DFT results

HZO (Pc, monoclinic), lanthanum–magnesium defect pair (La_Hf–Mg_Hf), polar orthorhombic phase, Hf and Zr in alternate (001) planes, charge 0, spin 1/2, about C1 symmetry, nucleus: O with 2 Hf at 2.08 to 2.14 Å, 1 O at 2.15 Å and 1 Zr at 2.22 Å, 2.15 Å from the atom with the most spin
functional: DD-PBE0 on HSE06 geometries
remark: a lower, rearranged state exists
isotropic hyperfine parameter a for ¹⁷O: -58.5 MHz
anisotropic ¹⁷O hyperfine coupling constant b (A∥ = a + 2b): -60.0 MHz
quadrupolar coupling constant χ of oxygen-17: -5.05 MHz
net unpaired spin inside the atomic Voronoi polyhedron: 0.365 electrons

monoclinic hafnia (P21/c, monoclinic), carbon–scandium defect pair (C_O–Sc_Hf), charge +1, spin 1, on the O site with 3 Hf at a mean 2.08 Å, about C1 symmetry, nucleus: O with 4 Hf at 2.16 to 2.29 Å, 2.65 Å from the atom with the most spin
functional: DD-PBE0 on HSE06 geometries
remark: the ground state is unsure
isotropic hyperfine parameter a for ¹⁷O: -5.05 MHz
anisotropic ¹⁷O hyperfine coupling constant b (A∥ = a + 2b): -2.02 MHz
quadrupolar coupling constant χ of oxygen-17: -0.77 MHz
net unpaired spin inside the atomic Voronoi polyhedron: 0.028 electrons

monoclinic zirconium dioxide (P21/c, monoclinic), nitrogen–yttrium defect pair (N_O–Y_Zr), charge +1, spin 1/2, on the O site with 3 Zr at a mean 2.09 Å, about C1 symmetry, nucleus: O with 3 Zr at 2.08 to 2.17 Å, 2.63 Å from the atom with the most spin
functional: hybrid DFT (HSE06)
isotropic hyperfine parameter a for ¹⁷O: -4.96 MHz
anisotropic ¹⁷O hyperfine coupling constant b (A∥ = a + 2b): -4.77 MHz
quadrupolar coupling constant χ of oxygen-17: 0.66 MHz
ηQ: 0.88
net unpaired spin inside the atomic Voronoi polyhedron: 0.029 electrons
atomic s spin population ρs (PAW sphere): 0.001 electrons

zircon-type ZrSiO4, lanthanum at the zirconium position (La_Zr), charge 0, spin 1/2, about C1 symmetry, nucleus: O with 1 Si at 1.65 Å and 1 Zr at 2.11 Å, with the most spin
functional: r2SCAN on HSE06 geometries
remark: the defect's images may have set the spin's place; in a test radical the isotropic part was over 25% off the all-electron value
isotropic hyperfine parameter a for ¹⁷O: -77.9 MHz
anisotropic ¹⁷O hyperfine coupling constant b (A∥ = a + 2b): -80.3 MHz

wurtzite zinc(II) oxide (P63mc, hexagonal), magnesium–tin defect pair (Mg_Zn–Sn_Zn), charge +1, spin 1/2, about Cs symmetry, nucleus: O with 1 Mg at 2.02 Å, 1 Sn at 2.02 Å and 2 Zn at 2.05 Å, 2.02 Å from the atom with the most spin
functional: r2SCAN on HSE06 geometries
remark: probably depends on the cell's size; in a test radical the isotropic part was over 25% off the all-electron value
isotropic hyperfine parameter a for ¹⁷O: -106 MHz
anisotropic ¹⁷O hyperfine coupling constant b (A∥ = a + 2b): -8.08 MHz

α-aluminum oxide, magnesium–zirconium defect pair (Mg_Al–Zr_Al), charge +1, spin 1/2, about C1 symmetry, nucleus: O with 4 Al at 1.89 to 2.07 Å, 2.37 Å from the atom with the most spin
functional: hybrid DFT (HSE06)
isotropic hyperfine parameter a for ¹⁷O: -38.3 MHz
anisotropic ¹⁷O hyperfine coupling constant b (A∥ = a + 2b): -49.8 MHz
quadrupolar coupling constant χ of oxygen-17: -3.51 MHz
ηQ: 0.40
net unpaired spin inside the atomic Voronoi polyhedron: 0.296 electrons
atomic s spin population ρs (PAW sphere): 0.007 electrons

B1 magnesia, technetium at the magnesium position (Tc_Mg), charge +3, spin 1, about D4h symmetry, nucleus: O with 1 Tc at 2.01 Å and 5 Mg at 2.16 to 2.28 Å, 2.01 Å from the atom with the most spin, mean of 2 alike
functional: hybrid DFT (HSE06)
isotropic hyperfine parameter a for ¹⁷O: -3.20 MHz
anisotropic ¹⁷O hyperfine coupling constant b (A∥ = a + 2b): 4.80 MHz
quadrupolar coupling constant χ of oxygen-17: -3.46 MHz
ηQ: 0.00
net unpaired spin inside the atomic Voronoi polyhedron: 0.104 electrons
atomic s spin population ρs (PAW sphere): 0.001 electrons

low quartz (silicon dioxide), gallium–lithium defect pair (Ga_Si–Li_i), charge -1, spin 1/2, about C1 symmetry, nucleus: O with 1 Si at 1.57 Å and 1 Ga at 1.88 Å, 1.88 Å from the atom with the most spin
functional: PBEsol on HSE06 geometries
remark: this charge is never the stable one
isotropic hyperfine parameter a for ¹⁷O: -110 MHz
anisotropic ¹⁷O hyperfine coupling constant b (A∥ = a + 2b): -17.6 MHz
net unpaired spin inside the atomic Voronoi polyhedron: 0.123 electrons